We ran r²SCAN, from the optical spectrum on Ca4Rh3C5 [C2/m] and found that its plasma energy of the free electrons is 2.23 eV.

We ran derived from Eliashberg theory (on r²SCAN's linear response, with PBEsol's spin-orbit correction) on HfZrN [P3m1] and found that its depairing current density without defects is 61.2 MA/cm².

We ran r²SCAN's bands fitted to HSE06's (with spin-orbit coupling) on Ba4ZrO6 [R-3c] (temperature: 900, bands: hse06, doping: 19) and found that its band gap of the bands used, in HSE06 with spin-orbit coupling, negative for an overlap is 4.58 eV.

We ran r2SCAN meta-GGA on Pt8Zn [I4/mmm] and found that its bulk modulus is 258 GPa.

When K2PdO2 [Immm] (start: r²SCAN) is calculated with G0W0 from r²SCAN, the least direct gap by G0W0 from r2SCAN is 3.91 eV and the excess of the least direct gap over the band gap by G0W0 from r2SCAN is 0.22 eV.

When TlPdF6 [C2/c] is calculated with r²SCAN+rVV10, the largest atomic moment is 0.60 μB and the magnetisation is 0.00 T.

When Y5AsS4 [I4/m] is calculated with r2SCAN meta-GGA, the formation energy is -2.2 eV per atom.

We ran the Boltzmann equation for a metal (r²SCAN, scaled by Ziman's formula, with PBEsol's spin-orbit correction) on Nb2SnB [P6_3/mmc] and found that its phonon-limited resistivity at 77 K by Ziman's formula in r2SCAN, with any correction for spin-orbit coupling is 2.96 μΩ cm.

When Sr2CoAl8 [P4/mmm] is calculated with r2SCAN meta-GGA, the volume is 20 Å³ per atom.

We ran r²SCAN, for the best-conducting or the mean polarisation on Ba2Au7In12 [P-6] and found that its energy of the lowest plasmon for the best-conducting or the mean polarisation is 10.73 eV.

When AgSnF6 [P-1] is calculated with Boltzmann equation in the hybrid HSE06, the share of the lattice thermal conductivity that is tunnelling between modes at 300 K by the Boltzmann equation in HSE06 is 18.53 % and the mean width of the phonons, as a share of their frequency, in HSE06 at 300 K is 6.2 %.

When CaCd2ZnSe4 [I-4] is calculated with r²SCAN+rVV10, the net magnetic moment is 0.0 μB per atom.

We ran HSE06 hybrid DFT on Cs2SiH6 [Fm-3m] and found that its formation energy is -0.2 eV per atom.

We ran the Boltzmann equation for a metal (r²SCAN, scaled by Ziman's formula, with PBEsol's spin-orbit correction) on hR24-tungsten triboride and found that its phonon-limited resistivity at 77 K by Ziman's formula in r2SCAN, with any correction for spin-orbit coupling is 1.43 μΩ cm.

We ran linear response in PBEsol on ScPdGe [P-62m] and found that its electron-phonon coupling λ is 0.55.

We ran Boltzmann equation in r²SCAN on Ca2CuCoN2 [Pmmm] and found that its share of the lattice thermal conductivity that is tunnelling between modes at 300 K by the Boltzmann equation in r2SCAN is 1.55 % and its mean width of the phonons, as a share of their frequency, at 300 K by the Boltzmann equation in r2SCAN is 1.13 %.

We ran HSE06 hybrid DFT on SrIn2O4 (strontium indate) [Pnma] and found that its lattice thermal conductivity along a at 300 K by the Boltzmann equation in HSE06 is 5.04 W/(m K), its lattice thermal conductivity along b at 300 K by the Boltzmann equation in HSE06 is 9.60 W/(m K), its lattice thermal conductivity along c at 300 K by the Boltzmann equation in HSE06 is 4.56 W/(m K), its free path beyond which half of the heat is carried at 300 K by the Boltzmann equation in HSE06 is 30.6 nm, its mean lattice thermal conductivity with one isotope of each element at 300 K by the Boltzmann equation in HSE06 is 6.43 W/(m K) and its share of the heat-carrying phonons' scattering that is by four-phonon collisions at 300 K by the Boltzmann equation in HSE06 is 4.5 %.

When Ca2Co4Ge3P [P4mm] is calculated with DFT (PBEsol) (remark: the magnetic order is undecided), the net magnetic moment is 0.0 μB per atom.

When ordered Mg0.5Zn0.5S [P-4m2] is calculated with r²SCAN's bands fitted to HSE06's (with spin-orbit coupling), the band gap of the bands used, in HSE06 with spin-orbit coupling is 3.78 eV.

We ran DFT (r²SCAN) on ZnMn2O4 [I41/amd] (start: r²SCAN) and found that its band gap of the r2SCAN run from which G0W0 starts is 1.31 eV.

When the (010) surface of Hf2TiC2 [C2/m] is calculated with r2SCAN meta-GGA, the surface energy is 1.8 J/m².

We ran r2SCAN meta-GGA on Ca6ZrS8 [Fm-3m] and found that its lattice thermal conductivity in its best direction at 300 K by the Boltzmann equation in r2SCAN is 5.92 W/(m K).

When ScSBr [Pmmn] is calculated with Boltzmann equation in r²SCAN+rVV10, the mean width of the phonons, as a share of their frequency, in r2SCAN at 300 K is 1.8 %.

When Ti4CuN2 [Cmcm] is calculated with r2SCAN meta-GGA, the formation energy is -1.3 eV per atom.

When ordered HgSn0.5Si0.5P2 [I-4] is calculated with r2SCAN meta-GGA, the lattice thermal conductivity along a at 300 K by the Boltzmann equation in r2SCAN is 2.04 W/(m K), the lattice thermal conductivity along b at 300 K by the Boltzmann equation in r2SCAN is 2.04 W/(m K), the lattice thermal conductivity along c at 300 K by the Boltzmann equation in r2SCAN is 1.73 W/(m K), the free path beyond which half of the heat is carried at 300 K by the Boltzmann equation in r2SCAN is 83.7 nm, the mean lattice thermal conductivity with one isotope of each element at 300 K by the Boltzmann equation in r2SCAN is 1.96 W/(m K) and the share of the heat-carrying phonons' scattering that is by four-phonon collisions at 300 K by the Boltzmann equation in r2SCAN is 26.8 %.

We ran r2SCAN meta-GGA on HfZrCO [R3m] and found that its volume is 12 Å³ per atom.

We ran Boltzmann equation in r²SCAN on LiGe2N3 [Cmc21] and found that its share of the lattice thermal conductivity that is tunnelling between modes at 300 K by the Boltzmann equation in r2SCAN is 0.00 %, its ratio of the best direction's lattice thermal conductivity to the worst's at 300 K by the Boltzmann equation in r2SCAN is 1.47, its lattice thermal conductivity in its worst direction at 300 K by the Boltzmann equation in r2SCAN is 42.07 W/(m K), its mean width of the phonons, as a share of their frequency, at 300 K by the Boltzmann equation in r2SCAN is 0.40 % and its mean lattice thermal conductivity in r2SCAN at 300 K is 52.5 W/(m K).

We ran r²SCAN+rVV10, by a search for non-collinear orders on Mn3Fe [Immm] and found that its net moment with spins free to turn is 0.00 μB per formula unit.

When antiperovskite Cr3GaN is calculated with DFT (PBEsol), the density is 7.40 g/cm³, the energy above competing phases is 14 meV/atom and the states at Fermi level is 1.02 per eV per atom.

When wurtzite cadmium selenide (temperature: 300, grain: 20) is calculated with DFT (PBEsol), the lattice thermal conductivity in its best direction at 300 K by the Boltzmann equation in PBEsol is 6.98 W/(m K), the mean lattice thermal conductivity with one isotope of each element at 300 K by the Boltzmann equation in PBEsol is 6.42 W/(m K), the share of the heat-carrying phonons' scattering that is by four-phonon collisions at 300 K by the Boltzmann equation in PBEsol is 42.7 %, the free path beyond which half of the heat is carried at 300 K by the Boltzmann equation in PBEsol is 112.3 nm, the lattice thermal conductivity along a at 300 K by the Boltzmann equation in PBEsol is 5.97 W/(m K) and the lattice thermal conductivity along b at 300 K by the Boltzmann equation in PBEsol is 5.97 W/(m K). As measured, it has a thermal conductivity of 6.2 W/(m K) (hexagonal, point group 6mm, single crystal, in the basal plane, 293 K).

We ran r2SCAN meta-GGA on YCo3Ni2(0001) surface [P6/mmm] and found that its surface energy is 2.2 J/m².

We ran r²SCAN+U with the gap of HSE06, with independent particles on AgFeV2O7 [P-1] and found that its film's extinction coefficient k at 193 nm is 1.24 and its film's refractive index n at 193 nm is 2.08.